Calculated properties

formula; method; remark; thermodynamic threshold (T = 0 K) [eV]
gas-phase dissociative ionization e⁻ + ZrCl2(NMe2)2 → ZrCl2(NMe2)⁺ + NMe2 + 2 e⁻; B2GP-PLYP-D3(BJ)//ωB97X-D3(BJ); not checked against measurements; 10.67